Computed values

Task: estimate the harmonic transition-state theory on rev-vdW-DF2 result for the surface reaction C2H4(ads) → CH2CH(ads) + H(ads) on Al/Sc-terminated Al3Sc(111) initially covered with 13.8 N adatoms per nm² (1.16 nm² of surface per periodic cell) (remark: this method missed its lab check on clean surfaces' barriers; the surface itself rearranges; the layer rearranges into a higher form than its reference, and a lower one may exist; the layer rearranges into a lower form than its reference; the layer has a lower arrangement that the search missed; the barrier may be too high, as the path starts above the reactants' lowest state; counts from the reactant's rearranged layer; the top may be too high, as its layer is in a higher form than the reactant's; the layer is metastable).
Answer: log10 of the reverse rate constant in s⁻¹ at 300 °C, per site at unit coverages -6.7

Q: What does r²SCAN+rVV10 give for layered hexagonal Al0.67Sc0.33N (layers constrained to be planar) co-doped with 2.08% Ti on the cation sublattice and 2.08% C on the anion sublattice (unstressed, disorder represented by a single Al31Sc16TiCN47 quasirandom cell)?
A: The average Bader charge per Al atom is 2.51 e, the average Bader charge per Sc atom is 1.87 e, the average Bader charge per Ti atom is 1.94 e, the average Bader charge per N atom is -2.29 e and the average Bader charge per C atom is -2.18 e.

Q: What does r²SCAN+rVV10//rev-vdW-DF2 give for Al(N(CH3)2)2* + TiBr4* → Al(N(CH3)2)2Br* + TiBr3* on the Al-terminated Al3Ti(110) surface (remark: this method puts whole depositions too far uphill; may include the slab's own magnetism; the program warned about an electronic state)?
A: The energy of reaction with all species adsorbed separately is -0.16 eV.

Task: estimate the r2SCAN result for an In atom (neighbours O at 2.05, 2.23, 2.27 and 2.30 Å; nearest metal In at 3.10 Å; 1.74 Å from the defect) with the most spin in its sphere at an O vacancy (charge +1; the missing O was bonded to 3 In and 1 Zn; nearest metals In at 1.7 Å, Zn at 2.4 Å, In at 2.7 Å, In at 2.9 Å and In at 2.9 Å) in amorphous indium zinc oxide with an atomic In:Zn ratio of 5:1 (remark: a learned potential made the glass; it may ionize in a larger cell; this form is never the stable one in HSE06).
Answer: spin-up minus spin-down s-electron count in the atomic PAW sphere 0.123 electrons, p-projected spin density integrated over the atomic PAW sphere 0.049 electrons and spin-up minus spin-down d occupation in the atom's PAW sphere 0.000 electrons

Task: estimate the r²SCAN + Boltzmann transport with a constant mean free path result for L12 NbZn3 (geometry optimized at the r²SCAN level) (remark: not checked against measurements).
Answer: orbital MR (B ⊥ I, Bλ = 100 T nm, three-axis average) 0.63 %, orbital MR (B ⊥ I, Bλ = 1000 T nm, three-axis average) 22 %, orbital Δρ/ρ (B ∥ I, three-axis average, Bℓ = 100 T nm) 0.21 % and orbital Δρ/ρ (B ∥ I, three-axis average, Bℓ = 1000 T nm) 5.0 %

Q: What does HSE06 on r²SCAN geometries give for an O atom (neighbours Zn at 2.03 Å (which has 4 O), In at 2.09 Å (5 O), In at 2.12 Å (5 O), In at 2.34 Å (6 O); 2.43 Å from the defect) at an O vacancy (charge +2; the missing O was bonded to 2 In and 2 Zn; nearest metals In at 2.4 Å, Zn at 2.7 Å, In at 2.8 Å, Zn at 3.2 Å and In at 3.6 Å) in amorphous InGaZnO_x (In/Ga/Zn molar ratio 2/1/2) (remark: such values missed their lab check; a learned potential made the glass; includes a lasting rearrangement of the glass)?
A: The ¹⁷O C_Q is 2.81 MHz and the quadrupolar asymmetry parameter ηQ is 0.73.

Q: What does PBEsol give for La2InSi2 (space group #55) (r²SCAN meta-GGA geometry, axes labelled b, a, c from longest to shortest)?
A: The G/A (ballistic) across (111) is 0.284 ×10¹⁵ S/m².

Q: What does r²SCAN+rVV10 give for an anatase cell of 16 TiO2 units with 1 N and 1 F occupying O positions (lowest-energy ordering found, stress-free Pmm2 structure) (remark: not checked against measurements)?
A: The min(a, b, c) is 3.775 angstrom, the intermediate unit-cell dimension is 3.792 angstrom, the longest lattice parameter is 9.530 angstrom, the V/Z is 34.11 Å^3 and the largest atomic shift from an ideal position is 0.13 angstrom.

Q: What does scalar-relativistic MP2 give for an isolated B⁰–Sr⁰ atom pair (lowest electronic state found, relative to the separated-atom limit) (remark: not checked against measurements)?
A: The pair potential V(r) at r = 0.125 Å is 8974.5 eV, the pair potential V(r) at r = 0.15 Å is 6476.4 eV, the pair potential V(r) at r = 0.2 Å is 3746.2 eV, the pair potential V(r) at r = 0.25 Å is 2419.2 eV, the pair potential V(r) at r = 0.3 Å is 1666.5 eV and the pair potential V(r) at r = 0.35 Å is 1165.1 eV.

Q: What does HSE06-D3(BJ)//r²SCAN+rVV10 give for tetrakis(dimethylamido)hafnium adsorbed on a full inhibitor layer of aniline (bound by aniline + OH* → C6H6N* + H2O; 3.6 per nm²) on native oxide of Co metal (wurtzite CoO(0001) model, 5.7 bridging OH groups per nm²) (cell footprint 1.40 nm²) (remark: not checked against measurements)?
A: The adsorption energy for molecular (undissociated) adsorption, negative if favorable is -0.87 eV.

Task: estimate the HSE06 ΔSCF on r²SCAN+rVV10 geometries result for a Cl atom (bonded to Al; accepting an H bond from O; one of 3 alike) of intact adsorbed AlCl3 on amorphous Al2O3 bearing 7.2 OH groups per square nanometer (surface concentration Γ = 0.90 nm⁻²) (remark: not checked against measurements; one small patch, and a learned potential made the glass; the surface is metastable, as it has a lower form; a bond of the surface opens).
Answer: Cl 2p3/2 XPS chemical shift referenced to the Cl atom bonded to Al in the free AlCl3 molecule -2.20 eV

Q: What does CCSD(T)//ωB97X-D3(BJ) give for gas-phase silyl group transfer between SiH3N(CH3)2 and SiH2Cl2 producing SiH3SiHCl2 and HN(CH3)2 (remark: not checked against measurements)?
A: The ΔH‡(298 K) relative to separated reactants on the singlet surface is 141.2 kJ mol⁻¹.

Q: What does r²SCAN+rVV10 give for Pca2₁ ZrO2 with 3.12% Ca on cation sites, compensated by vacancies on 1.56% of O sites (epitaxially strained to the (111) plane of the polar phase at 0% biaxial strain, in its own lowest-energy orientation, single Zr31CaO63 SQS) (remark: not checked against measurements)?
A: The calculated band gap (counting any defect levels) is 3.89 eV.

Task: estimate the PBEsol + non-self-consistent spin-orbit coupling on rescaled r²SCAN geometries result for a free-standing (001) nanofilm (thickness 1.71 nm) of tantalum phosphide (space group #109) (12-atomic-layer slab, asymmetrically terminated with tantalum on top, at 300 K, conduction along the high-conductance in-plane <100> axis) (remark: not checked against measurements; functionals differ widely on its moments).
Answer: conductance per unit width in the ballistic limit 10.2 G₀/nm, G_ballistic/A 0.467 ×10¹⁵ S/m², ballistic conductance per area normalized to the bulk value 13.1 and (σ/τ)/(σ/τ)_bulk at equal constant τ 10.7

Q: What does TASK on r²SCAN geometries give for W-substituted InGaZnO4 (R3m, 11.1% of the Zn sublattice, 1.4×10²¹ cm⁻³) (host crystal with unmixed Ga and Zn layers at its undoped r2SCAN lattice constants, regularly spaced neutral dopants on sites with mirror symmetry only, without spin-orbit effects) (remark: not checked against measurements)?
A: The atom-projected weight of W at the conduction band edge EC is 0.9 % and the CB edge exchange splitting (minority spin minus majority spin) is 0.069 eV.

Q: What does harmonic transition-state theory on r²SCAN+rVV10//rev-vdW-DF2 give for the dissociation of adsorbed C2H5 into adsorbed C2H4 and H on Mo(110) (remark: the same calculation in rev-vdW-DF2 missed its lab check on barriers)?
A: The log10(k1/s⁻¹), forward step, T = 200 °C is 10.5, the log10(k1/s⁻¹), forward step, T = 300 °C is 11.0, the log10(k1/s⁻¹), forward step, T = 400 °C is 11.3 and the log10 of the reverse rate constant in s⁻¹ at 300 °C, per site at unit coverages is 4.7.

Task: estimate the r²SCAN+rVV10 result for silicon (111), monolayer hydrogen-terminated (one H per top Si atom), after 5.2 H per nm² are replaced by bromine (simulation cell with a 1.15 nm² cross-section parallel to the surface) (remark: from a provisional projection).
Answer: average back-bond ICOHP to Si before surface modification (bonds that stay intact, surface Si that receives 1 added Br) -5.55 eV and mean ICOHP of the intact Si–Si back bonds after modification, for surface Si bonded to 1 added Br -5.53 eV

Q: What does TASK on r²SCAN geometries give for SnO2 (P42/mnm) with Zr on 2.08% of the Sn sites (5.7×10²⁰ cm⁻³) (periodic array of neutral dopants, at the undoped r2SCAN lattice, no spin-orbit coupling) (remark: not checked against measurements)?
A: The conduction band velocity normalized to the undoped band's at the level one electron per dopant would reach (corrected for the dopant array's band folding) is 0.98, the Bloch spectral weight of the unfolded CB where EF would lie if each dopant donated one electron is 97 %, the contribution of zirconium orbitals to the conduction band at the hypothetical Fermi surface for one electron per dopant is 0.2 % and the replaced-atom character of the undoped conduction band at the energy corresponding to a filling of one electron per dopant is 1.2 %.

Task: estimate the LAK on r²SCAN geometries result for an O atom (bonded to 1 In, 1 Ga and 1 Zn; 3.77 Å from the defect) at an O vacancy holding one H (charge +1; as H on metal; the missing O was bonded to 2 In, 1 Ga and 1 Zn; nearest metals Ga at 1.7 Å, Zn at 2.0 Å, In at 2.6 Å, In at 2.9 Å and Ga at 3.2 Å) in amorphous InGaZnO4 with a low mass density of 5.53 g cm⁻³ (remark: such values missed their lab check; a learned potential made the glass).
Answer: ¹⁷O C_Q 5.60 MHz

Q: What does r²SCAN+rVV10 give for the etch step (*O)SiF3 + CF2(g) → SiF3-CF2-*O (CF2 inserting into the Si-O back bond; once the site has reacted with 2 HF) on (101) face of low cristobalite (SiO2) bearing 4.9 F atoms per nm² (computational cell spanning 1.63 nm² in the surface plane)?
A: The product Si-C bond length (new bond) is 1.91 angstrom and the product O-C bond length (new bond) is 1.37 angstrom.

Q: What does harmonic transition-state theory on optB88-vdW//rev-vdW-DF2 give for the reaction Ta(Cp)* → Ta* + (Cp)* on Si-terminated TaSi2(10-12) (remark: the same calculation in rev-vdW-DF2 missed its lab check on barriers; the saddle has no imaginary mode on a rigid slab; DFT didn't follow the whole path)?
A: The log10(k1/s⁻¹), forward step, T = 200 °C is -13.4, the log10(k1/s⁻¹), forward step, T = 300 °C is -8.7 and the log10(k1/s⁻¹), forward step, T = 400 °C is -5.4.

Task: estimate the r2SCAN result for a Ga atom (bonded to 4 O at 1.79 to 1.87 Å) in amorphous InGaZnO_x (In/Ga/Zn molar ratio 4/1/1) (sample 1, generated by quenching, no defect introduced) (remark: such values missed their lab check; a learned potential made the glass).
Answer: gallium-71 quadrupolar coupling C_Q 12.9 MHz and quadrupolar asymmetry parameter ηQ 0.47

Q: What does optB88-vdW//rev-vdW-DF2 give for the reaction SiF2I2* → SiFI2* + F* on Si-terminated NbSi2(10-12) (remark: the same calculation in rev-vdW-DF2 missed its lab check; a lower path, on which other bonds change too, may exist; DFT didn't follow the whole path)?
A: The barrier height from the adsorbed reactant to the transition state is 0.64 eV and the apparent activation barrier, referenced to the gas-phase reactant is 0.04 eV.

Task: estimate the ωB97M-V//r²SCAN+rVV10 result for the reaction [C2H3O2]* + Ru(chd)(CO)3 → [C2H3O2]Ru(chd)(CO)2* + CO (Ru(chd)(CO)3 = tricarbonyl(1,3-cyclohexadiene)ruthenium) at a full inhibitor layer of acetic acid (bound by AcOH + NH2* → C2H3O2* + NH3; 4.3 per nm²), less one molecule per cell, on non-crystalline Si3N4 with 4.3 surface NH2 and 4.3 surface NH per square nanometer (cell footprint 1.16 nm²) (remark: not checked against measurements; its edge-sharing tetrahedra may be unusually reactive; one patch of a glass that a learned potential made; the separated products may be too high; the slab has a lower form).
Answer: reaction energy from the separated reactants to the separated products 0.63 eV